DFT results

| Formula | Symmetry | Case | observed | Method | Remark | Result |
|---|---|---|---|---|---|---|
| GeSb$_2$Se$_4$ | - | substitutional Sn impurity at the Sb site (Sn$_\text{Sb}$) (site 2 of 2) in a sheet, 1 in every 8 substituted | - | vdW-DF-cx | doubtful | net magnetic moment of the simulation cell (spin only) 0.000 Bohr magnetons; largest single-site spin moment (m$_{max}$) 0.000 Bohr magnetons |
| ZnCuAgPt | - | (110) surface slab, approximately 9 Å thick, indexed in the ordered unit cell, with Pd on the outermost Ag sites | - | DFT-PBEsol | doubtful | DOS within ~0.2 eV of E$_F$ 0.390 states/eV per atom |
| Si$_2$GeSn | P3m1 | substitutional Sb impurity at the Sn site (Sb$_\text{Sn}$) (site 2 of 2), 1 in every 8 substituted | - | optB88-vdW | - | DOS within ~0.4 eV of E$_F$ 0.127 states/eV per atom |
| (101)-oriented Bi$_2$O$_2$Se surface | I4/mmm | d$_{slab}$ = 3.7 Å | - | DFT-PBE | - | electron affinity 3.44 eV |
| ScAlN2 | P4/mmm | Hf substituting for Sc, under +2% of biaxial strain in the (001) plane, 1 in 8 | - | DFT-PBE | - | cell parameter a 3.124 Å; lattice constant c 4.300 Å; ⟨d$_{NN}$⟩ (dopant site, 6-fold coordination) 2.177 Å; volumetric strain based on volume per atom 0.158 % |
| CsO$_2$ | I4/mmm | neutral Cs vacancy (V$_\text{Cs}$), -2% biaxial strain in the (001) plane, 24-atom supercell | - | r2SCAN+SOC | - | DOS within ~0.4 eV of E$_F$ 1.475 states/eV per atom |
| Nb2W2S5Se3 | P3m1 | neutral S-on-Se antisite (site 2 of 3), 48-atom cell | - | PBE+D3(BJ) | - | DOS within ~0.4 eV of E$_F$ 0.367 states/eV per atom |
| Li$_2$NaH$_3$ | P-3m1 | - | - | MS2 | doubtful: it includes the strain energy of another functional's geometry | E$_f$ -0.40 eV atom⁻¹ |
| NbInC$_2$ | P6$_3$mc | substitutional N impurity at the C site (N$_\text{C}$) (next to 3 In and 1 Nb), 1 in every 16 substituted | - | DFT-PBEsol | - | calculated max. energy gap near E$_F$ 0.468 eV; calculated energy separation between the highest filled and lowest empty states 0.000 eV |
| Ge$_3$Si$_3$N$_8$ | R-3m | - | - | DFT-PBE | - | cell volume per atom 9.3 Å3/atom |
| SnSi$_3$O$_8$ | P2 | - | - | DFT-PBEsol | - | bulk modulus 272 GPa |
| (11-20)-oriented wurtzite CdS surface | P6$_3$mc | d$_{slab}$ = 8.3 Å | CdS (P63mc): ionisation energy = 7.21 eV | DFT-PBE | - | VBM depth below vacuum 6.11 eV |
| TaBGe2 | P3m1 | Ga substituting for Ge (7-fold site), 1 in 18 | - | DFT (r2SCAN) | - | substitutional energy 0.16 eV |
| (11-20)-oriented ZnSiSb$_2$ surface | R3m | d$_{slab}$ = 10.7 Å | - | DFT-PBE | - | average nearest-neighbor distance 2.579 Å; distance between the top and bottom atomic planes of the slab 9.654 Å; minimum interatomic distance 2.499 Å |
| Co$_8$Si$_2$VGe | Pm | - | - | DFT-PBE | doubtful: it includes the strain energy of another functional's geometry | Co$_4$SiGe–Co$_4$SiV mixing energy (Pmc21 endmembers as reference) -5.180 meV per atom |
| HfW$_2$TiSi$_4$ | Pmm2 | substitutional Ge impurity at the Si site (Ge$_\text{Si}$) (next to 2 Hf, 6 Si, 1 Ti and 3 W), Ge doping level: 25% | - | DFT (LDA) | doubtful: the cells may differ in a second way, such as a distortion that only some of them made, so their differences needn't come from the stated change | DOS within ~0.4 eV of E$_F$ 0.495 states/eV per atom |